Computed values

compound & space group & method & states at the Fermi level [per eV per atom] \\
\hline
HfTiAs & P4/nmm, tetragonal & r2SCAN & 0.49 \\
Ag2BeSnTe4 & I-42m, tetragonal & r²SCAN+rVV10 & 0.056 \\
Hf6MoIr5 & Cmmm, orthorhombic & r2SCAN & 0.51 \\
Pd4Ge & P-1, triclinic & r2SCAN & 0.47 \\
La2Pd4Ga3 & Cmce & r2SCAN & 0.64 \\
LuTc2 & P6_3/mmc, hexagonal & r2SCAN & 1.08 \\
Ca3EuV4O12 & Pm & r²SCAN+U & 0.25 \\
Y7C2Bi3 & Cmmm, orthorhombic & r²SCAN+rVV10 & 0.57 \\
ZrRhIrCu & Pmmm, orthorhombic & r2SCAN & 0.83 \\
Ba5InI4 & I4/m, tetragonal & r²SCAN+rVV10 & 0.33 \\
CeIr2Si2 & I4/mmm & r2SCAN & 0.57 \\
HfNbGe & Pnma, orthorhombic & r2SCAN & 0.46 \\
ScMn2Al & P4mm, tetragonal & r2SCAN & 0.42 \\
MnAu4Al & C2/m, monoclinic & r2SCAN & 0.25 \\
Y6InGe2Te3 & C2/m, monoclinic & r²SCAN+rVV10 & 0.32 \\
Ag2Co2F7 & I4_1/amd, tetragonal & r²SCAN+U & 0.50 \\